Benchmark for α-Na3Hg (P63/mmc)

Density
- calculated, DFT-PBE: 3.57 g/cm³
- measured: 3.56 g/cm³ (α, Na3As type, 307 K, X-ray density from lattice parameters)